Task: estimate the DD-PBE0 on HSE06 geometries result for Ti on Al's site next to Y on Al's site in wurtzite AlN in P63mc (charge 0, spin 1/2, about Cs symmetry, nucleus: Al with 4 N at 1.87 to 1.91 Å, 2.95 Å from the atom with the most spin, mean of 2 alike).
Answer: ²⁷Al CQ -2.73 MHz and net unpaired spin inside the atomic Voronoi polyhedron 0.003 electrons

Task: estimate the PBEsol on HSE06 geometries result for Ga on Al's site next to N on O's site in alpha-Al2O3 in R-3c (charge 0, spin 1/2, about C1 symmetry, nucleus: Al with 5 O at 1.86 to 2.00 Å and 1 N at 1.89 Å, 1.89 Å from the atom with the most spin).
Answer: ²⁷Al CQ -6.26 MHz and net unpaired spin inside the atomic Voronoi polyhedron 0.002 electrons